Computed values

| Formula | Space group | Case | Theory | Remark | Result |
|---|---|---|---|---|---|
| trigonal SrMg₂AsP | P3m1 | m/n superlattice, m = 3, n = 3 | PET-MAD-S 1.6 (machine-learned potential) | - | mean lattice thermal conductivity at 300 K 5.249 W/(m K); lattice thermal conductivity across the c axis at 300 K 6.159 W/(m K); lattice thermal conductivity along the c axis at 300 K 3.429 W/(m K); mean lattice thermal conductivity at 300 K with a single isotope of each element 5.307 W/(m K) |
| Na2CuSnCl6 | R3 | - | GGA-PBEsol | - | density of states within about 0.2 eV of the Fermi level 0.187 states/eV per atom; shear modulus (Hill average) 11.34 GPa; Young's modulus (Hill average) 30.65 GPa; elastic constant C11 49.63 GPa; elastic constant C12 26.64 GPa; elastic constant C13 26.61 GPa |
| triclinic lithium tin bromide LiSn₂Br₅ | P-1 | cell parameters taken from LiSn₂Cl₅ | GW (G0W0 from r²SCAN) | - | calculated smallest direct gap 3.062 eV |
| orthorhombic intermetallic AlRuGa | Cmcm | cell parameters taken from MgRuGa | WC | doubtful: the average over energy may be far from the value at the Fermi level itself, and can even change the other way | density of states within about 0.2 eV of the Fermi level 0.385 states/eV per atom |
| hexagonal potassium phosphide K₃P | P6/mmm | - | r²SCAN+D3(BJ) | doubtful: it includes the strain energy of another functional's geometry | energy of formation -0.29 eV/atom |
| In4NP3 | Pmm2 | - | PET-OMat-S (machine-learned potential) | without LO-TO splitting | top optical phonon 458 cm-1 |
| In4AlN5 | I-4m2 | - | DFT-LDA | - | volume 14.0 Å³/atom |
| full-Heusler TiMn₂Si | - | - | GGA-PBEsol | - | net moment 0.49 μB/atom |